Computed values

compound & symmetry & theory & crystal density [g/cc] & energy above the convex hull of competing phases [meV/atom] & energy of cohesion [eV atom⁻¹] & Fermi-level density of states [per eV per atom] \\
\hline
tetragonal BaMg$_4$Si$_3$ & P4/mmm, #123 & r2SCAN+rVV10 & 2.92 & -11 & 3.34 & 0.11 \\
Hf4GaC2 & P63/mmc & r²SCAN & 11.79 & 74 & 7.01 & 0.30 \\
B1 SeY & - & r2SCAN+rVV10 & 5.90 & -37 & 5.56 & 0.49 \\
orthorhombic BNiV & Pnma, #62 & r²SCAN & 7.09 & 37 & 5.75 & 0.19 \\